DFT results

- CaTe (space group P63/mmc), +1% uniaxial strain along [1-100]: DFT-HSE06 theoretical smallest direct gap 2.894 eV
- ordered BeCd0.5Zn0.5Se2 (space group P3m1): DD-r2SCANH+SOC theoretical smallest direct gap 2.656 eV
- Mg4O3S (space group I-42m), under an applied pressure of 12 GPa: DFT-HSE06 theoretical smallest direct gap 5.419 eV
- MgBe3SeTe3 (space group R3m): r2SCAN-L theoretical smallest direct gap 1.898 eV
- ordered Cs2MgSn0.5Si0.5 (space group Amm2): DFT (LDA) (remark: doubtful: the gap is so narrow that the bands may be crossed or inverted) theoretical smallest direct gap 0.132 eV
- SnGe2SeTe2 (space group P3m1): DFT-HSE06 theoretical smallest direct gap 0.779 eV, hole mass (harmonic mean over directions) 0.171 m_e
- ordered Cd0.4Zn0.6S0.8Se0.2 (space group I-4m2), lattice fixed to that of Mg2Zn3S4Se: PBE0 theoretical smallest direct gap 3.117 eV
- YClBr2 (space group C2/m), +0.75% equibiaxial strain in (001): HSE06+D3 theoretical smallest direct gap 5.355 eV, energy relative to the unstrained cell 0.358 meV/atom, mean in-plane stress, positive in tension 0.279 GPa
- aluminum phosphate (space group I-4): HSE06@PBE theoretical smallest direct gap 7.560 eV
- Tl3La3S3TeSe2 (space group Cm), shear strain of +3.6% between the [100] and [010] directions: DD-r2SCANH theoretical smallest direct gap 2.834 eV
- ordered Ge0.5Si0.5C (space group P-4m2): mBEEF theoretical smallest direct gap 2.290 eV
- gold indium selenide AuInSe2 (space group R-3m): MGGAC theoretical smallest direct gap 1.491 eV